{"formula": "4H-SiC", "sg": "P63mc", "case": "As on Si's site next to Cl on C's site, on the hexagonal site of C and the hexagonal site of Si, net spin 0 μB at charge 0 and 1 μB at charge -1", "xc": "hybrid DFT (HSE06)", "remark": "depends on the cell's size", "transition level above valence band (0/-1) [eV]": 3.11, "transition level below conduction band (0/-1) [eV]": 0.03}
{"formula": "adsorbate-free Mo(110)", "case": "Si atom (in SiH; bonded to H, and to 4 Mo of the surface) of reacted SiH3 (split into SiH (on Mo) and 2 × H (on Mo)), θ = 0.89 nm⁻²", "xc": "r2SCAN ΔSCF on r2SCAN+rVV10 geometries", "remark": "its lab check passed, but had no case like this; other products may be lower", "core-level Si 2p3/2 binding energy (from the Fermi level, calibrated to one measured line) [eV]": 98.54}
{"formula": "WOF4 adsorbed on Si-terminated tetragonal WSi2(112) precovered with 12.1 O per nm²", "case": "1.24 nm² cell", "xc": "RPBE//rev-vdW-DF2", "remark": "the same calculation in rev-vdW-DF2 missed its lab check on clean surfaces; the surface itself rearranges; an adsorbed state may be short-lived; it may split as it lands; may include a further rebuilding of the surface", "adsorption energy (negative if bound) [eV]": 0.63, "change in adsorption energy from the clean surface (positive if weaker) [eV]": 0.64}
{"formula": "fluorinated (-111) facet of m-HfO2 (θ_F = 18.3 nm⁻²)", "case": "surface F atom (bonded to Hf; 0.5 Å below the adsorbate-free surface's top heavy atom) beside intact adsorbed ClF3, θ = 0.76 nm⁻²", "xc": "r2SCAN on r2SCAN+rVV10 geometries", "remark": "the surface is metastable, as it has a lower form; partly dissociated, with a bond stretched by over 18%; a bond of the surface opens", "Bader charge of F (ground state) [e]": -0.68, "Bader charge of F (with the core hole, counting its charge) [e]": 0.04}
{"formula": "TaN", "sg": "P-6m2, hexagonal", "case": "Cl_i defect, Cl pushes one N aside and takes its lattice position, Cl2 atmosphere at 1 bar, barring compound formation", "xc": "r2SCAN+rVV10 on rescaled r2SCAN geometries", "remark": "not checked against measurements; the small cell strains the interstitial, raising its energy", "log10 of the solubility in Cl atoms per host atom (100 °C)": -127.5, "log10 of the solubility in Cl atoms per host atom (400 °C)": -72.8, "log10 of the solubility in Cl atoms per host atom (800 °C)": -47.4}
{"formula": "clean InAs(111)B(2×2) slab", "case": "reaction Si2H6(g) → SiH3* + SiH3* (dissociative adsorption) at two atoms of one trimer (bare As and bare As), 1.92 nm² simulation cell", "xc": "r2SCAN+rVV10", "zero-point correction to the activation barrier (from the adsorbed state) [eV]": -0.03, "zero-point correction to the transition-state energy (relative to the separated reactants) [eV]": 0.00, "zero-point correction to the adsorption energy before reaction [eV]": 0.03, "zero-point correction to the reaction energy (from the separated reactants to the product) [eV]": 0.04}
{"formula": "Se-doped InSb (F-43m, 9.0×10²⁰ cm⁻³, 6.25% of Sb sites substituted)", "case": "ordered neutral dopants, r2SCAN+rVV10 lattice parameters of the pristine host, spin-orbit coupling neglected", "xc": "TASK on r2SCAN geometries", "remark": "not checked against measurements; the Fermi level is uncertain; the sampled k-points may miss some valleys", "Fermi level above the conduction band edge [eV]": 1.175}
{"formula": "free-standing fluorite (Fm-3m) CeO2(100) slab with 6 cation layers", "case": "1 × (2 N replacing 3 O) per surface in a 29 Å² cell", "xc": "HSE06 on r2SCAN+rVV10 geometries", "remark": "not checked against measurements", "surface energy (mean of both faces, relative to the crystal and free NH3 and H2O at 0 K) [J/m²]": 4.12, "energy relative to the bulk cubic (fluorite, Fm-3m) phase and free NH3 and H2O at 0 K [meV per cation]": 1261.0, "energy change from the bare film (per 3 O replaced by 2 N, taking up NH3 and giving off H2O, negative if favorable) [eV]": 4.749, "magnitude of the difference between its faces' vacuum levels [eV]": 0.00, "change in ionisation energy from the bare film (from the bulk band edge, mean of both faces) [eV]": -2.10}
{"formula": "SiO2", "sg": "P42/mnm, tetragonal", "case": "rutile-type, tension parallel to [100] (other stress components fully relaxed)", "xc": "DFT (r2SCAN)", "remark": "past the first instability in r2SCAN", "volume change (at 12.5% tensile strain) [%]": 7.1, "volume change (at 15% tensile strain) [%]": 9.1, "volume change (at 17.5% tensile strain) [%]": 11.1, "volume change (at 20% tensile strain) [%]": 13.3, "volume change (at 22.5% tensile strain) [%]": 15.6, "volume change (at 25% tensile strain) [%]": 18.1}
{"formula": "shorted FeCAP made of (001)-oriented Pca21 Hf0.5Zr0.5O2 and (100)-oriented, oxygen-terminated RuO2 electrodes", "case": "8 cation planes thick, ordered alloy, rutile RuO2 strained to fit the film, abrupt single-domain model, polarization counted from cubic fluorite, with 1 O added for each outermost cation at its top interface", "xc": "LDA on r2SCAN+rVV10 geometries", "remark": "not checked against measurements; carriers spilled into the film in r2SCAN+rVV10, so barriers and fields reflect a pinned band edge, not the interface; sensitive to spin", "difference between the polarities in the two interfaces' mean electron barrier (polarized up minus down) [eV]": 1.29}
{"formula": "hexagonal La2O3", "case": "N_O defect, charge +4, at a 4-fold site of O, C1 but nearly Cs symmetry, local vibrational mode: the highest of 3", "xc": "DFT (r2SCAN)", "share of the mode's kinetic energy (on the defect's N)": 0.58, "share of the mode's kinetic energy (on an O 1.36 Å from the defect's N)": 0.26, "share of the mode's kinetic energy (on an O 1.37 Å from the defect's N)": 0.16, "angle of the motion from the c axis (for the defect's N) [degrees]": 22}
{"formula": "hexagonal GaN", "case": "(Zn_Ga–Zn_Ga) defect complex, charge -1, spin 1/2, about Cs symmetry, nucleus: Ga with 4 N at 1.92 to 1.96 Å, 3.69 Å from the atom with the most spin, mean of 2 alike", "xc": "PBEsol on HSE06 geometries", "remark": "the isotropic part lacks core polarization", "isotropic ⁶⁹Ga hyperfine coupling a [MHz]": -18.9, "axial ⁶⁹Ga hyperfine coupling b (A∥ = a + 2b) [MHz]": 0.53}
{"formula": "surface-bound CH3C(CH3)CH3 on aluminum-terminated NiAl(100)", "xc": "optB88-vdW//rev-vdW-DF2", "remark": "the same calculation in rev-vdW-DF2 missed its lab check", "formation energy (against CH4(g) and H2(g)) [eV]": 1.53}
{"formula": "pristine Cu(111) surface", "case": "reaction BH3 → BH2* + H* (dissociative adsorption), 0.88 nm² simulation cell", "xc": "r2SCAN+rVV10", "zero-point correction to the activation barrier (from the adsorbed state) [eV]": -0.09, "zero-point correction to the transition-state energy (relative to the separated reactants) [eV]": -0.04, "zero-point correction to the adsorption energy before reaction [eV]": 0.04, "zero-point correction to the reaction energy (from the separated reactants to the product) [eV]": -0.02}
{"formula": "bare amorphous Al2O3", "case": "etch step Cl2(g) → Cl (on 1 Al) + Cl (on 1 O), with the surface's Al-O formed (Cl2 breaking its Cl-Cl bond), 1.11 nm² cell", "xc": "RPBE//r2SCAN+rVV10", "remark": "not checked against measurements; one patch of a glass that a learned potential made", "adsorption energy before reaction (negative if bound) [eV]": -0.31, "reaction energy (from the separated reactants to the product) [eV]": 0.54}
{"formula": "C-type Sc2O3", "case": "(N_O–Al_Sc) defect complex, charge +4, C1 symmetry, local vibrational mode: the 5th highest of 6 found about its light atoms, mostly of atoms other than the defect's N and Al", "xc": "DFT (r2SCAN)", "remark": "may lie within the host's longitudinal optical band", "share of the mode's kinetic energy (on an O 1.75 Å from the defect's Al)": 0.32, "share of the mode's kinetic energy (on an O 1.74 Å from the defect's Al, the higher in share of 2 such)": 0.26, "share of the mode's kinetic energy (on the defect's Al)": 0.05, "share of the mode's kinetic energy (on an O 1.74 Å from the defect's Al, the lower in share of 2 such)": 0.03, "share of the mode's kinetic energy (on a nearby O)": 0.02}